| Formula | Space group | Theory | Re-site bond length averaged over the 12 nearest neighbours [Å] |
|---|---|---|---|
| Fe1 Re1 | C2/m | PBEsol | 2.600 |
| Ir4 Re1 Ru1 | P2/m | PBEsol | 2.687 |